At the r2SCAN level, the v_Zr^{0} defect (site 2 of 2) in Zr8ZnN4 (P-1) (26-atom cell) shows an average displacement of first-nearest-neighbor atoms away from the defect site of 0.094 Å and a largest displacement of a host atom of 0.153 Å.
According to r2SCAN, the v_Te^{0} defect (site 1 of 6) in MgHg2Te3 (P3m1) (48-atom cell) (remark: doubtful: the result may have an error that comes from the set-up or the analysis) has an average displacement of first-nearest-neighbor atoms away from the defect site of -0.456 Å.
At the r2SCAN level, the v_Bi^{0} defect in Ga2Sn2Bi (I4/mmm) (25-atom cell) shows an average displacement of first-nearest-neighbor atoms away from the defect site of 0.167 Å and a largest displacement of a host atom of 0.387 Å.
According to r2SCAN, the v_Zr^{0} defect (site 1 of 2) in Zr3TaN4 (R-3m) (32-atom cell) has an average displacement of first-nearest-neighbor atoms away from the defect site of 0.103 Å and a largest displacement of a host atom of 0.152 Å.
According to PBEsol, the v_N^{0} defect (next to 2 Cr and 4 Ti) in Ti4CrCN4 (C2/m) (30-atom cell) (remark: not the ground state) has an average displacement of first-nearest-neighbor atoms away from the defect site of 0.093 Å and a largest displacement of a host atom of 0.125 Å.
According to r2SCAN, the v_Cu^{0} defect (site 1 of 2) in NiCu2Al (I-4m2) (32-atom cell) has an average displacement of first-nearest-neighbor atoms away from the defect site of -0.030 Å and a largest displacement of a host atom of 0.105 Å.
According to r2SCAN, the C_Cl^{0} defect (site 1 of 3) in Sr6CSeCl6 (P4/mmm) (28-atom cell) has an average displacement of first-nearest-neighbor atoms away from the defect site of -0.239 Å and a largest displacement of a host atom of 0.548 Å.
At the r2SCAN level, the N_Ru^{0} defect (next to 2 C and 1 N) in Mo2Ru2CN (Pm) (36-atom cell) shows an average displacement of first-nearest-neighbor atoms away from the defect site of 0.026 Å and a largest displacement of a host atom of 0.119 Å.